DFT results

With r²SCAN, we obtain for B2 AlRu [Pm-3m, #221] (remark: without LO-TO splitting) a top optical phonon of 325 cm⁻¹.